[r²SCAN] tetragonal NiHo₂Sb₂ [P4̄m2]: formation energy = -1.12 eV/atom